C$_2$H$_4$ on Rh(100), 1.16 nm² cell
functional: rev-vdW-DF2
average E$_{ads}$ at 6.0 adsorbates/nm², negative for exothermic adsorption: -1.14 eV
average E$_{ads}$ at 6.9 adsorbates/nm², negative for exothermic adsorption: -0.93 eV

amorphous indium gallium zinc oxide with an atomic ratio of In:Ga:Zn = 2:3:1, In atom (neighbours O at 2.03, 2.11, 2.11 and 2.12 Å; nearest metal Zn at 2.85 Å; 2.0 Å from the defect) at an O vacancy (charge +2; the missing O was bonded to 2 In, 1 Ga and 1 Zn; nearest metals In at 2.0 Å, Zn at 2.0 Å, In at 2.4 Å, Ga at 2.6 Å and Ga at 3.6 Å)
functional: r2SCAN
remark: not checked against measurements; a learned potential made the glass; without the cell's charged background, about 0.2 eV higher per unit of positive charge; with the core hole its sign may differ
initial-state contribution to the In 1s binding energy shift from the average over In atoms in the defect-free film: 0.84 eV
initial-state contribution to the In 1s binding energy shift, referenced to the same atom with no defect present: 0.64 eV

the reactant complex of the gas-phase protolysis Al(CH3O)2F + CH3OH → Al(CH3O)3 + HF, singlet
functional: PBE0-D3(BJ)//ωB97X-D3(BJ)
remark: not checked against measurements
relative enthalpy ΔH at 298 K (isolated reactants taken as zero): -109.0 kJ mol⁻¹

reaction Ru(dmpd)2* → Ru(dmpd)* + dmpd* on Ru(0001) precovered with 1.3 dmpd per nm², 1.59 nm² cell, dmpd: 2,4-dimethylpentadienyl
functional: RPBE//rev-vdW-DF2
remark: any barrier to entering the layer is left out; the saddle is mainly another motion than the bond's breaking
transition-state level on the energy profile, with the gas-phase reactant as zero: 3.17 eV

gaseous WI5, name: tungsten pentaiodide
functional: binary-encounter-Bethe (BEB) theory on G0W0 levels//ωB97X-D3(BJ)
remark: not checked against measurements
total electron-impact ionization cross section at 70 eV: 33.7 Å²
total electron-impact ionization cross section at 100 eV: 30.6 Å²
total electron-impact ionization cross section at 200 eV: 22.1 Å²
total electron-impact ionization cross section at 500 eV: 12.1 Å²
total electron-impact ionization cross section at 1000 eV: 7.11 Å²

Mo$_3$Al in No. 223, suspended 0.74 nm diameter [111]-oriented nanowire, 24 atoms per repeat, as Al6Mo18
functional: RPBE on rescaled r2SCAN geometries
remark: not checked against measurements
formation energy per atom relative to the parent bulk crystal at 0 K: 1.363 eV atom⁻¹
surface excess energy based on nominal area at 0 K: 2.60 J m-2

α-cristobalite SiO2(101) with 4.9 single silanols per nm², band of the Si-O stretch of OH bonded to Hf and Si (one mode per cell) at the reacting site before the step Hf-O-H* + SiMe3(NMe2) → Hf-O-SiMe3* + HNMe2 (earlier: HfCl4 binds at O-H and loses Cl as HCl, then H2O replaces the grafted group's Cl with OH, releasing HCl (three times)), 1.6 nm² cell
functional: PBEsol
remark: not checked against measurements; rough, from few k-points
IR band intensity per simulation cell (sum over both field directions parallel to the surface): 140 km/mol

HfB$_2$ (hafnium diboride) in No. 191, diffusion of interstitial Mn
functional: PBEsol on r2SCAN geometries
remark: not checked against measurements
migration energy in the (001) plane: 1.33 eV
E$_m$ (3D): 1.88 eV
energy of the true interstitial relative to the lowest-energy configuration, in which it occupies a host site: 0.91 eV
E$_m$ for the direct interstitial mechanism, solute never residing on a host site: 0.42 eV

N(CH3)2 group transfer from adsorbed Al(N(CH3)2)Cl2 to the Al-terminated Ni2Al3(10-11) surface leaving adsorbed AlCl2
functional: optB88-vdW//rev-vdW-DF2
remark: the same calculation in rev-vdW-DF2 missed its lab check
activation energy (E$_a$) relative to the adsorbed reactant state: 1.03 eV
transition-state level on the energy profile, with the gas-phase reactant as zero: -1.95 eV

fcc Al symmetric tilt Σ5 (310)/[001] GB with Ni solute, one solute atom per 1.01 nm²
functional: r2SCAN
remark: this method missed its lab check; may depend on the cell's size
solute binding energy at the most stable site relative to a substitutional site in bulk Al, negative if bound: -0.93 eV

amorphous In-Ga oxide (In:Ga = 3:1), O atom (bonded to 4 In; 2.64 Å from the defect) at interstitial H (charge -1; as H on metal; nearest metals In at 1.8 Å, In at 1.9 Å, In at 3.0 Å, In at 3.1 Å and In at 3.1 Å)
functional: r2SCAN
remark: not checked against measurements; a learned potential made the glass; usually not the lowest form at this charge; without the cell's charged background, about 0.2 eV higher per unit of positive charge; with the core hole its sign may differ
initial-state contribution to the O 1s binding energy shift from the average over O atoms in the defect-free film: 0.04 eV
initial-state contribution to the O 1s binding energy shift, referenced to the same atom with no defect present: -0.21 eV

Al$_2$SiO$_5$ glass, reaction Si-O + H2 → Si-H + H-O of one molecule with one Si-O bond, lowest found in a search over such bonds
functional: r2SCAN+rVV10
remark: this method missed its lab check on reaction energies; a learned potential made the glass; the search is unsure in glasses with a metal
ΔE$_r$ with respect to the isolated gas molecule and the empty glass host (exothermic if < 0): 0.47 eV

CH$_3$C(CH)N* on Co/Si-terminated CoSi$_2$(110)
functional: optB88-vdW//rev-vdW-DF2
remark: the same calculation in rev-vdW-DF2 missed its lab check
ΔE$_f$ (vs. CH$_4$(g), NH$_3$(g), H$_2$(g)): 2.16 eV

wurtzite aluminum nitride in No. 186, Ca–Hf complex ($\mathrm{Ca_{Al}}$–$\mathrm{Hf_{Al}}$), charge +1, spin 1/2, about C1 symmetry, nucleus: Al with 4 N at 1.85 to 1.90 Å, 1.9 Å from the atom with the most spin, the lower in isotropic coupling's size of 2 such
functional: DD-PBE0 on HSE06 geometries
²⁷Al C$_Q$: 6.01 MHz
spin density integrated over the atom's Voronoi cell: -0.004 electrons

HfZrO$_4$ (HZO) in No. 7, Ga–Sc complex ($\mathrm{Ga_{Hf}}$–$\mathrm{Sc_{Hf}}$), polar orthorhombic phase, Hf and Zr in alternate (001) planes, charge -1, spin 1/2, about C1 symmetry, nucleus: O with 1 Ga at 2.00 Å, 1 Zr at 2.34 Å and 1 Sc at 2.41 Å, with the most spin
functional: HSE06
remark: this charge is never the stable one
l = 1 component of the spin population in the atom's PAW sphere: 0.674 electrons

corundum (alumina), Hf–Mg complex ($\mathrm{Hf_{Al}}$–$\mathrm{Mg_{Al}}$), charge -1, spin 1/2, about C3 symmetry, nucleus: Al with 6 O at 1.86 to 1.99 Å, 3.73 Å from the atom with the most spin
functional: PBEsol on HSE06 geometries
²⁷Al C$_Q$: 2.48 MHz
spin density integrated over the atom's Voronoi cell: 0.017 electrons

Sc_Ni defect 0.3 Å beneath the Ni/Si-terminated (111) surface of NiSi, axes b < a < c, Sc relaxes off the site
functional: BEEF-vdW on rescaled rev-vdW-DF2 geometries
remark: the same calculation in rev-vdW-DF2 missed its lab check on pure metals; a host atom moved far off its site
E$_f$(Sc_Ni) vs. solid Sc and FM bulk Ni: -0.31 eV

Al on Si's site with added H near the interface of nitrided SiO2 on 4H-SiC(11-20), 2.1 Å into the 4H-SiC from interface 1
functional: TASK
remark: one site in one model; one charge is only metastable; the passivant doesn't stay bonded at the defect; its depth differs with its charge; the same calculation in HSE06 missed its lab check
Fermi level above the 4H-SiC VBM at which charge states 0 and -1 have equal formation energy: 4.74 eV

Au-segregated Mo(110)/TiN(001) coincidence interface, one solute atom per 0.84 nm², matched at 12:10 surface cells, rotated by 26.2°, TiN strained by -1.9% and -4.1%
functional: PBEsol
remark: the same calculation in r2SCAN missed its lab check; an idealized interface, with no sites tried inside the TiN; the fracture surfaces are metastable
Rice-Wang ΔW$_{sep}$ per solute, solute retained on the cleaved TiN surface (< 0 embrittling): 1.10 eV

polar o-Hf$_{0.5}$Zr$_{0.5}$O$_2$ with 12.5% of the cations replaced by Ti, (111) film at -2% biaxial strain, one quasi-random Hf14Zr14Ti4O64 cell, uniform polarization reversal with the polar and spacer layers swapping roles
functional: r2SCAN+rVV10
V/N$_{cation}$ at the transition state: 33.02 Å^3
theoretical energy gap (at the transition state): 3.56 eV

Ta at the metal/ceramic-type coincidence boundary joining Ir(111) to the Si-terminated (111) face of 3C-SiC, substituting on the most open Ir site, one solute atom per 0.77 nm², matched at 4:3 surface cells, rotated by 30°, SiC strained by 1.9% and 1.9%
functional: r2SCAN
remark: not checked against measurements; an idealized interface, with no sites tried inside the SiC
segregation energy ΔE$_{seg}$ from a bulk Ir substitutional site (negative if bound): -0.18 eV

Ga-Zn-O in the amorphous phase (Ga:Zn at. ratio 1:1), O atom (bonded to 1 Ga and 2 Zn; 3.27 Å from the defect) at interstitial H (charge -1; as a hydroxyl; nearest metals Ga at 2.5 Å, Zn at 2.6 Å, Zn at 2.8 Å, Zn at 2.8 Å and Ga at 3.1 Å)
functional: HSE06 on r2SCAN geometries
remark: such values missed their lab check; a learned potential made the glass; metals trap two of the electrons; includes a lasting rearrangement of the glass
¹⁷O quadrupolar coupling constant C_Q: 4.55 MHz

monoclinic zirconia in No. 14, Ga–Ge complex ($\mathrm{Ga_{Zr}}$–$\mathrm{Ge_{Zr}}$), charge 0, spin 1/2, about C1 symmetry, nucleus: Zr with 7 O at 2.04 to 2.37 Å, 4.83 Å from the atom with the most spin
functional: HSE06
remark: a lower, rearranged state exists; the isotropic part lacks core polarization
⁹¹Zr dipolar hyperfine term T (A∥ = a$_{iso}$ + 2T): -0.20 MHz

fluorinated anatase TiO2(001), with 4.7 terminal F per nm², after replacing 2.3 O per nm² by 2 F each, reaction O(surface) + F2(g) → 2 F(surface) + 1/2 O2(g), 1.28 nm² cell
functional: r2SCAN+rVV10
remark: not checked against measurements; a rebuilt layer, which a real surface needn't reach
mean energy change of the reaction on going from zero to this coverage: -4.68 eV